Computed values

PBEsol predicts that HfAu₂ (No. 191) (same cell size and shape as HfCu₂) has a N(E) within ~0.2 eV of E_F of 0.412 states/eV per atom and an average electron speed at the Fermi level of 6.594 10⁵ m/s.

rev-vdW-DF2 predicts that CaScSb (No. 129) has a N(E) within ~0.2 eV of E_F of 1.063 states/eV per atom.